Within HSE06 hybrid DFT, N on O's site near the interface of amorphous SiO2 on amorphous InGaZnO4 (6.5 Å into the amorphous InGaZnO4 from interface 1, at a site bonded to 1 Ga + 1 In + 1 Zn) (remark: one site in one model; includes a wider rearrangement of the stack; a lower state of another sort isn't counted; not converged with the cell's size; an unsure charge correction; this method missed its lab check) is found to have a thermodynamic charge-state transition energy (+5/+4) measured from the valence band top of amorphous InGaZnO4 of 1.61 eV, an E_CBM(a-InGaZnO4) − ε(+5/+4) of 1.02 eV, a thermodynamic charge-state transition energy (+5/+4) measured from the valence band top of amorphous SiO2 of 1.96 eV and an E_CBM(a-SiO2) − ε(+5/+4) of 5.51 eV.